Task: estimate the r²SCAN+rVV10 result for a full inhibitor layer of benzaldehyde (bound by benzaldehyde → benzaldehyde*) on clean (100)-oriented TiN surface (inhibitor coverage 2.2 nm⁻² (molecules), 1.78 nm² cell) (remark: some of the full layer's molecules are radicals).
Answer: mean d(O-Ti) of the bonds to the surface 1.96 Å, mean d(C-Ti) of the bonds to the surface 2.56 Å, average total Bader charge of the largest chemisorbed fragment of a molecule -0.87 e and Δμ$_z$ of the cell relative to the uninhibited surface, with z along the outward normal and positive meaning positive end outward -0.94 e Å